Calculations on Zr₃NbAl₂C₂ (space group #156) with DFT-HSE06 yield a mean atomic volume of 16.4 Å³/atom.
Calculations on LaPtAu2 (space group C2/c) (at 4.5 GPa) with DFT-HSE06 yield a density of states within about 0.2 eV of the Fermi energy of 0.307 states/eV per atom.
With DFT-PBEsol, we obtain for LaPtAl₂ (space group #11) (at the lattice parameters of LaPtSn₂) a density of states within about 0.2 eV of the Fermi energy of 0.852 states/eV per atom.
Calculations on Ba2TaO4 (space group I4/mmm) (-0.8% uniaxial strain along [001]) with DFT-PBEsol yield a density of states within about 0.2 eV of the Fermi energy of 0.295 states/eV per atom, an E(ε) − E(0) of 0.442 meV atom⁻¹ and a uniaxial stress (tension positive) of -1.442 GPa.
With PET-OMat-S+D3(BJ) (machine-learned potential), we obtain for Sr₂Ca₂AsBiO (space group #107) (+3% isotropic strain within the (110) plane) a mean atomic volume of 27.5 Å³/atom.
With DFT-r2SCAN, we obtain for RhAuCu₄ (space group #47) ((001) biaxial strain, ε∥ = +3%, ε⊥ = 0) (remark: doubtful) an E(ε) − E(0) of 23.11 meV atom⁻¹.
With PET-MAD-S 1.6 (machine-learned potential), we obtain for VMoSi₃C₅ (space group #156) (remark: without LO-TO splitting) a highest phonon wavenumber at q = 0 (without LO–TO splitting) of 842 cm-1.
Calculations on LaMgGa₄ (space group #191) with DFT-PBEsol yield a ΔEf of -0.48 eV per atom.
With DFT-PBEsol, we obtain for PbGe₃O₈ (space group #12) a mean atomic volume of 10.5 Å³/atom.
With r2SCAN+D3(BJ), we obtain for C₁₀H₄N₂S₂ (space group #14) (+2% isotropic strain within the (010) plane) a distance from sulfur to the furthest atom in its first coordination sphere of 1.728 angstrom.
Calculations on Mg₅ZnSTe₅ (space group #156) with PET-OMAD-S (machine-learned potential) yield a mean atomic volume of 30.4 Å³/atom.
Calculations on La4GeAsTe2 (space group P2/m) (-0.5% biaxial strain in the (010) plane) with DFT-HSE06 yield a density of states within about 0.2 eV of the Fermi energy of 0.278 states/eV per atom, an E(ε) − E(0) of 0.586 meV atom⁻¹ and an average in-plane stress (σxx + σyy)/2 (tensile > 0) of -0.608 GPa.
Calculations on LaCoPdSb₂ (space group #129) with LDA+SOC yield a density of states within about 0.2 eV of the Fermi energy of 0.496 states/eV per atom.
Calculations on Ru₂RhAl₄ (space group #166) with DFT-r2SCAN yield an incompressibility of 173 GPa.
Calculations on Cs₂NaZnF₆ (space group #225) with PET-MAD-S 1.6 (machine-learned potential) yield a ΔEf of -2.66 eV per atom.
With DFT-PBEsol, we obtain for Cs2MnF2I4 (space group I4/mmm) a crystal density of 4.377 g/cm^3, an avg. NN distance rNN of 2.657 angstrom, a lattice parameter a of 7.717 angstrom, a lattice constant c of 11.04 angstrom and an average distance from the I site to its first coordination shell of 2.690 angstrom.
With DFT-PBEsol, we obtain for gamma-MnS (parallel spin alignment) a density of states within about 0.4 eV of the Fermi energy of 0.537 states/eV per atom, a spin polarization near EF of -55.11 % and a largest on-site spin moment of 4.284 Bohr magnetons. Experiment gives MnS (wurtzite, P63mc) an ordered moment of 5 μB (for Mn).
Calculations on Mg₆S₅Te (space group #5) with DFT (LDA) (remark: doubtful) yield a hole eff. mass (directional harmonic avg.) of 0.957 m₀.
Calculations on Ir12Co2Ni (space group I4/m) with PBEsol+SOC yield a net magnetic moment μ of 0.21 μB per atom.
Calculations on Pd₃Sb (space group #221) (at the lattice parameters of Ni₃Sb) with PBEsol+DMFT yield a largest screened d-shell local moment in the paramagnetic phase of 0.026 Bohr magnetons, a largest instantaneous d-shell moment m_inst of 0.689 Bohr magnetons and a QP mass enhancement of 1.030.
With HSE03, we obtain for TaMnIrNi (space group #47) a calculated Eg of 0.00 eV.
With MS0, we obtain for NbWB₂ (space group #1) (ordering with P1 symmetry, 60% of pairs unlike) (remark: doubtful: it includes the strain energy of another functional's geometry) a ΔEf of -0.52 eV per atom.
With vdW-DF2, we obtain for BaZnPb₂ (space group #139) (remark: doubtful: it includes the strain energy of another functional's geometry) a ΔEf of -0.29 eV per atom.
With GW (G₀W₀@HSE06), we obtain for NaHg2GaSe3S (space group Cm) (on the lattice of AgHg2GaSe3S) a calculated lowest direct bandgap of 1.622 eV.
With GW (G₀W₀@r2SCAN), we obtain for Na₄GaBr₅ (space group #12) a calculated lowest direct bandgap of 5.509 eV.
Calculations on FeNi₄Cu₃ (space group #123) with MACE-MPA-0 (machine-learned potential) yield an elastic stiffness coefficient c44 of 108.4 GPa, a Hill-averaged Poisson ratio of 0.308, an isotropic aggregate VP of 5.327 km s⁻¹, a polycrystalline transverse sound velocity of 2.803 km s⁻¹ and a Debye temperature derived from elastic moduli of 413.7 K.
Calculations on RePd₂Co (space group #139) with DFT-PBEsol (remark: without LO-TO splitting) yield a highest phonon wavenumber at q = 0 (without LO–TO splitting) of 275 cm-1.
Calculations on SnIn₂Se₂Te₂ (space group #119) with MACE-MPA-0 (machine-learned potential) yield a ΔEf of -0.28 eV per atom.
With DFT-r2SCAN, we obtain for Nb₄MnRu (space group #59) a crystal density of 9.123 g/cm^3, an avg. NN distance rNN of 2.684 angstrom, a lattice parameter a of 3.152 angstrom, a lattice parameter b of 4.501 angstrom, a lattice constant c of 13.54 angstrom and an average distance from the Nb site to its first coordination shell of 2.928 angstrom.
With DFT-HSE06, we obtain for Nb₂Ni (space group #69) (chemically ordered, Fmm2) a calculated Eg of 0.00 eV.
Calculations on W₂VSnS₈ (space group #44) with r2SCAN+D3(BJ) yield a lattice parameter a of 3.266 angstrom, a lattice parameter b of 24.45 angstrom, a lattice constant c of 5.697 angstrom, a crystal density of 5.794 g/cm^3, an avg. NN distance rNN of 2.418 angstrom and a d_min(S–first shell) of 2.379 angstrom.
Calculations on ScMn₂B₆ (space group #71) (ferromagnetic (010) sheets with alternating magnetization) with MS1 yield a calculated Eg of 0.00 eV.